compound & case & method & remark & result \\
\hline
the reaction Si2H6* → 2 SiH3* on Si-terminated C54-TiSi2(111) precovered with 5.9 I per nm² & 1.36 nm² cell & harmonic transition-state theory on r²SCAN+rVV10//rev-vdW-DF2 & the same calculation in rev-vdW-DF2 missed its lab check on clean surfaces' barriers; the surface itself rearranges; the layer has a lower arrangement that the search missed; the saddle has no imaginary mode on a rigid slab; the layer rearranges into a higher form than its reference, and a lower one may exist & log10 of the backward rate constant in s⁻¹ (300 °C, per site at unit coverages) -2.5 \\
amorphous In-Ga oxide (In:Ga = 1:1) & O vacancy holding one H (charge 0; with one electron trapped on metals) & r²SCAN & not checked against measurements; a learned potential made the glass; such forms are almost never the stable ones; some sites may ionize in a larger cell; some sites have a separate and much higher structure than the next lower charge's & standard deviation of the whole ESR pattern from In, Ga and H hyperfine splittings (mean over 12 sites) 380.8 mT; standard deviation of the whole ESR pattern from In, Ga and H hyperfine splittings (lowest of 12 sites) 95.4 mT; standard deviation of the whole ESR pattern from In, Ga and H hyperfine splittings (highest of 12 sites) 784.6 mT; scatter (1σ) of the standard deviation of the whole ESR pattern from In, Ga and H hyperfine splittings (over 12 sites) 278.0 mT \\
S_Sc in ScSi(010) (Sc termination, depth 2.6 Å) & lattice parameters c < a < b, S relaxed off-site & RPBE on rescaled rev-vdW-DF2 geometries & the same calculation in rev-vdW-DF2 missed its lab check on pure metals; run without spin, though it may be magnetic & substitution energy (S taken from gaseous H2S minus H2, Sc returned to solid Sc) 2.62 eV; segregation energy (from the like site 4.8 Å deep, negative if this site is favored) -0.04 eV \\
monoclinic ZrO2 & complex of a substitutional titanium impurity at the zirconium site and a substitutional hafnium impurity at the zirconium site, charge -2, spin 1, about C1 symmetry, nucleus: Ti with 7 O at 2.15 to 2.34 Å, part of the defect and with the most spin & PBEsol on HSE06 geometries & - & net spin on the atom (in its Voronoi cell) 1.305 electrons \\